DFT results

rhombohedral InNi2PbO6 [R3], V_{O}^×, O-rich
functional: r2SCAN
energy of formation: 1.96 eV

orthorhombic VMgO3(120) surface [Pnma]
functional: r2SCAN+U
ΔE_H* (anion site): -0.87 eV

monoclinic Be2ZnTe3 [Cc]
functional: the study of doping limits (r2SCAN, against HSE06's band edges)
n-type pinning energy below the CBM: 0.87 eV
p-type dopability limit above the valence band edge: -0.80 eV
larger of the n-type and p-type doping limits: 0.87 eV

Sr15Co8SnNb8O48 [C2]
functional: r2SCAN+U
enthalpy of formation: -2.73 eV atom⁻¹

cubic ordered InSb0.125As0.875 [F-43m], Zr_{In}
functional: a hydrogen-like model (on r2SCAN+rVV10's band mass)
remark: a hydrogen-like estimate
deepest defect level from the nearest band edge (HSE06): 0.00 eV
ionisation energy of the Zr donor (E_CBM − ED) from HSE06: 0.00 eV

tetragonal Ni12Fe3V [P4/mmm]
functional: r2SCAN
remark: the magnetic order is undecided
net magnetic moment μ: 0.00 μ_B/atom

gamma-B
functional: HSE06
enthalpy of formation: 0.03 eV atom⁻¹
experiment: B (amorphous): formation enthalpy = 0.9 kcal/mol, or 0.039 eV/atom (298 K, relative to crystalline beta boron)

tetragonal PdNbTi2(001) surface [P4/mmm]
functional: RPBE
adsorption energy of atomic hydrogen at the GGA-RPBE level: -0.67 eV
adsorption energy of atomic sulfur at the GGA-RPBE level: -3.676 eV
RPBE adsorption energy difference E_ads(H) − E_ads(S): 3.01 eV

chromatite (CrCaO4), (310) surface, no spin
functional: r2SCAN
specific surface energy: 0.47 J m⁻²

monoclinic Mo2Ba3O9 [Cm]
functional: HSE06
net magnetic moment μ: 0.00 μ_B/atom

orthorhombic Sb2SiO5 [Cmc21]
functional: HSE06
theoretical electronic band gap: 4.37 eV

Ti2VPd [Fm-3m], (111) surface
functional: r2SCAN
specific surface energy: 2.10 J m⁻²